formula	symmetry	functional	result
Y₄ThAs₅	Immm	r2SCAN	crystallographic density D_x 6.34 g/cm^3; energy above the convex hull of competing phases 6 meV per atom; cohesive energy of the solid 5.46 eV atom⁻¹; DOS(E_F) 0.21 per eV per atom
Ba₃NiO₄	R3̄	r2SCAN+U	crystallographic density D_x 5.99 g/cm^3; energy above the convex hull of competing phases 30 meV per atom
Ca₂AgGa₇	P4̄m2	r2SCAN	crystallographic density D_x 5.67 g/cm^3; energy above the convex hull of competing phases -2 meV per atom; cohesive energy of the solid 3.11 eV atom⁻¹; DOS(E_F) 0.23 per eV per atom
PmHCl₂	R3m	optB86b-vdW	crystallographic density D_x 4.31 g/cm^3; energy above the convex hull of competing phases -23 meV per atom